Calculated properties

TaTi2Ru3 [P4/mmm] / DFT-r2SCAN / density of states within about 0.2 eV of the Fermi energy: 0.578 states/eV per atom
HfTiAsP [P-6m2] / rVV10 / density of states within about 0.2 eV of the Fermi energy: 0.321 states/eV per atom
ZrNb2Mn [Immm] / DFT-HSE06 / density of states within about 0.2 eV of the Fermi energy: 0.501 states/eV per atom / Fermi velocity averaged over the Fermi surface: 5.465 10⁵ m/s
Sc2Ru3Sn [P-3m1] / HISS+SOC / density of states within about 0.2 eV of the Fermi energy: 0.426 states/eV per atom
InLaPt2Al2 [P-3m1] / r²SCAN+SOC / density of states within about 0.2 eV of the Fermi energy: 0.464 states/eV per atom
InTe [Fm-3m], -1% uniaxial strain along [111] / WC / density of states within about 0.2 eV of the Fermi energy: 0.485 states/eV per atom / Fermi velocity averaged over the Fermi surface: 9.665 10⁵ m/s
Al5Zn [P-6m2] / DFT-PBEsol / density of states within about 0.2 eV of the Fermi energy: 0.366 states/eV per atom / direction-averaged Drude plasma frequency: 10.37 eV / in-plane Drude plasma frequency: 10.18 eV / Drude plasma energy ħω_p along the c axis: 10.72 eV / ⟨ρλ⟩ (orientational average): 6.152 10⁻¹⁶ Ω m² / (ρλ)_ab: 6.243 10⁻¹⁶ Ω m²
Zr2N2Te [P63/mmc], +2% biaxial strain in the (0001) plane / rev-vdW-DF2 / density of states within about 0.2 eV of the Fermi energy: 0.100 states/eV per atom
LiO8 [C2/m] / rVV10 / density of states within about 0.2 eV of the Fermi energy: 0.328 states/eV per atom
Zr2GaSb3 [P-4m2] / DFT-HSE06 / density of states within about 0.2 eV of the Fermi energy: 0.290 states/eV per atom
Ti6InBi [P-6m2] / DFT-PBEsol / density of states within about 0.2 eV of the Fermi energy: 1.189 states/eV per atom
Ag5Sn [R32], +1.2% (10-10) biaxial strain / HSE12s (remark: doubtful: the k-mesh, or the interpolation on it, may be too coarse) / density of states within about 0.2 eV of the Fermi energy: 0.235 states/eV per atom
YZrO2 [P4/mmm] / DFT-HSE06 / density of states within about 0.2 eV of the Fermi energy: 0.389 states/eV per atom / Fermi velocity averaged over the Fermi surface: 6.419 10⁵ m/s
PtSi [Pm-3m], constrained to the RuSi lattice / TM / density of states within about 0.2 eV of the Fermi energy: 0.260 states/eV per atom / Fermi velocity averaged over the Fermi surface: 11.19 10⁵ m/s
HfTaN2 [P-3m1] / DFT-PBEsol / density of states within about 0.2 eV of the Fermi energy: 0.409 states/eV per atom / Fermi velocity averaged over the Fermi surface: 4.893 10⁵ m/s / G_H: 208.6 GPa / Hill Young's modulus E_H: 509.7 GPa / c11: 551.9 GPa / c12: 152.7 GPa
B5N3As2 [Imm2], constrained to the B5N3P2 lattice / PBEsol+SOC / density of states within about 0.2 eV of the Fermi energy: 0.040 states/eV per atom
Mo3In [Pm-3n] / DFT-PBEsol / density of states within about 0.2 eV of the Fermi energy: 0.526 states/eV per atom / G_H: 101.4 GPa / Hill Young's modulus E_H: 265.0 GPa / c11: 413.6 GPa / c12: 135.4 GPa / c44: 81.96 GPa
NiAs-type IrSn [P63/mmc], at 6 GPa / optB86b-vdW / density of states within about 0.2 eV of the Fermi energy: 0.372 states/eV per atom / Fermi velocity averaged over the Fermi surface: 8.122 10⁵ m/s
ZrPdNiGe [F-43m] / HSEsol / density of states within about 0.2 eV of the Fermi energy: 0.310 states/eV per atom / Fermi velocity averaged over the Fermi surface: 5.677 10⁵ m/s
Al5Ge3 [P1], constrained to the Si5Ge3 lattice / HISS+SOC / density of states within about 0.2 eV of the Fermi energy: 0.370 states/eV per atom
PtGe2 [Pnnm] / DFT-PBEsol / density of states within about 0.2 eV of the Fermi energy: 0.369 states/eV per atom
MgYPdRh [F-43m], constrained to the MgYPdAu lattice / WC (remark: doubtful: the average over energy may be far from the value at the Fermi level itself, and can even change the other way) / density of states within about 0.2 eV of the Fermi energy: 0.492 states/eV per atom
MnNi7 [Fm-3m], -0.75% (001) biaxial strain / r²SCAN+rVV10 / density of states within about 0.2 eV of the Fermi energy: 0.885 states/eV per atom / spin polarisation of the electronic states near the Fermi level: -68.70 % / largest atomic spin magnetic moment: 3.538 Bohr magnetons / strain energy E_s: 0.978 meV/atom / mean in-plane stress (negative in compression): -2.092 GPa
Au3InSb2 [I4/mmm], [100]–[001] shear strain: +3.6% / DFT-PBEsol / density of states within about 0.2 eV of the Fermi energy: 0.427 states/eV per atom / strain energy E_s: 0.375 meV/atom / shear stress τ: 0.171 GPa